DFT results

crystal	system	functional	remark	Si 2p3/2 core-level binding energy shift relative to Si bonded to H and 3 N in SiH(NMe2)3 vapor [eV]	initial-state part of the Si 2p3/2 shift (relative to Si bonded to H and 3 N in gaseous SiH(NMe2)3) [eV]	final-state (screening) part of the Si 2p3/2 shift (relative to Si bonded to H and 3 N in gaseous SiH(NMe2)3) [eV]
fluorinated monoclinic HfO2(-111) with a surface F density of 18.3 × 10¹⁴ cm⁻²	Si atom (bonded to H and 3 N) of intact adsorbed SiH(NMe2)3, surface coverage 0.76 nm⁻²	r²SCAN ΔSCF on r²SCAN+rVV10 geometries	not checked against measurements; the surface is metastable, as it has a lower form; a bond of the surface opens	3.00	3.89	-0.89